Computed values

formula, symmetry, method, result
MgHgSb2, P21/c, HSE06, calculated band gap 0.6 eV
Sc6O5N, Pmmm, r2SCAN, density ρ 4.56 g cm⁻³; formation energy ΔEcp relative to the most competing phases 59 meV atom⁻¹; cohesive energy (E_coh) 6.60 eV per atom; electronic density of states at the Fermi level N(EF) 0.37 per eV per atom